First-principles data

1. HfF4(100) facet, ligand transfer F* + AlCl2(CH3) → Cl* + AlFCl(CH3), which hands Cl to a top Hf atom (originally bonded to 6 F), lateral cell area of 1.52 nm²: transition-state theory on rev-vdW-DF2//r2SCAN+rVV10 (remark: r2SCAN+rVV10 missed its lab check on barriers; the products lie above the transition state) log₁₀ k at 150 °C (k in s⁻¹, from the initial state) 10.8, log₁₀ k at 250 °C (k in s⁻¹, from the initial state) 11.1, log₁₀ k at 350 °C (k in s⁻¹, from the initial state) 11.2
2. cubic hafnium nitride (HfN) in Fm-3m, interstitial Be atom: r2SCAN meta-GGA (remark: not checked against measurements; it pushes an atom of N off its site) heat of solution of Be from bulk beryllium 4.87 eV
3. interstitial H near the a-HfO2/a-In2O3 interface, 3.2 Å from interface 1 in a-In2O3, bonded to 1 O for q = +1 and to 1 In for q = -1, E_F at the VBM of a-In2O3, relative to H2 molecules: HISS (remark: one site in one model; includes a wider rearrangement of the stack; not checked against measurements) E_form(q = 0) 3.40 eV
4. Si dangling bond with three N back-bonds plus an added Br atom near the interface between SiO2 and Si3N4, d_int = 6.8 Å (in a-Si3N4, from interface #1): HISS (remark: one site in one model; the site was built around H, so may be tight; a lower structure may be missing; the passivant doesn't stay bonded at the defect; the defect moves or rebonds away from this site; a nearby site is lower; a lower state of another sort isn't counted; its rebonding leaves an atom further out short of a bond; not checked against measurements) energy gain on capture of a free Br atom (positive if bound), Fermi level at the a-Si3N4 valence band maximum 1.04 eV
5. cubic nickel monoaluminide (NiAl) in Pm-3m, constant hydrostatic P = −2 GPa, tension ∥ [100], other σ_ij relaxed, σ and ε referenced to the state under P alone: r2SCAN meta-GGA minimum phonon frequency over q-points commensurate with a small supercell at a tensile strain of 35% (excluding acoustic modes at Γ, imaginary given as negative) 1.90 THz, minimum phonon frequency over q-points commensurate with a small supercell at a tensile strain of 37.5% (excluding acoustic modes at Γ, imaginary given as negative) 1.02 THz
6. zinc-blende CdTe in F-43m, W on Cd's site, in its lowest form at each charge: HSE06 hybrid DFT (remark: not checked against measurements) elastic dipole P at charge +2, Fermi level at the valence band maximum, with P_ij = P δ_ij (positive for expansion of the host) 1.8 eV
7. alpha-quartz silica, H–Sn defect pair (H_i–Sn_Si), global-minimum configuration found for each charge state: DD-r2SCAN (remark: depends on the cell's size; not checked against measurements) P_min (q = -1, E_F at VBM), lowest principal value of the elastic dipole tensor P_ij (P > 0 for expansion) 5.7 eV, middle of the three eigenvalues of the elastic dipole P, charge state q = -1, Fermi level pinned at the VBM, P > 0 for expansion 8.4 eV, maximum principal elastic dipole, charge -1, E_F − E_VBM = 0 (positive for expansion) 18.1 eV
8. a 2-atom Sb cluster on monolayer 1T-SnS2, unreacted with the surface: r2SCAN+rVV10 (remark: this method missed its lab check) E(heaped or upright) − E(flat-lying) 0.01 eV
9. TiC in Fm-3m, Li migration by the vacancy mechanism, on Ti's site, paired with a vacancy of Ti, rich limits set by the pure elements or spontaneous vacancies, ignoring other compounds: optB86b-vdW on r2SCAN geometries (remark: the same calculation in r2SCAN missed its lab check; a lower path may be missing; diffusion in real samples may be far faster) E_a for diffusion, equilibrium c_v, Ti-rich 8.49 eV, E_a for diffusion, equilibrium c_v, C-rich 7.63 eV
10. silicon dangling bond back-bonded to three O atoms near the interface of nitrided SiO2 on Si0.75Ge0.25(110) strained to the Si lattice, 6.1 Å into the amorphous SiO2 from interface 1, total charge 0, reaction: Si• + H2O → Si-OH + H: HSE06 + transition-state theory with a kT/h prefactor (remark: one path at one site in one model; the bonds that change differ from those named; only one step of a longer route, starting from an intermediate; the products have a lower arrangement; not checked against measurements) log10 of the reverse-reaction rate per second with zero-point vibrational energy correction, 125 °C 1.5, log10 of the reverse-reaction rate per second with zero-point vibrational energy correction, 400 °C 6.4
11. initially clean Cu(111) surface with H at a coverage of 6.1 × 10¹⁴ cm⁻², recoil ejection of Cu from the surface, kick along the outward normal to the Cu atom, which has 9 Cu-Cu and 2 Cu-H bonds to the surface and lies 0.94 Å below the highest atom, 0.66 nm² cell at 0 K, one trajectory after a recoil of 5.279 eV, the departing fragment being the kicked atoms with any ligands that hung on them, less any that have broken away: r2SCAN molecular dynamics kinetic energy of the leaving fragment in the normal direction, t = 134.28 fs 0.49 eV, kinetic energy of the leaving fragment in the normal direction, t = 181.59 fs 0.25 eV
12. antipolar orthorhombic (Pbca) Hf0.5Zr0.5O2 with Sr on 3.12% of the cation sites and compensating vacancies on 1.56% of the O sites, clamped to the polar phase's (111) plane at +1% biaxial strain, in its own lowest orientation, one quasi-random Zr16Hf15SrO63 cell: DFT (PBEsol) (remark: not checked against measurements) ΔE vs. polar Pca21 film -8.4 meV per formula unit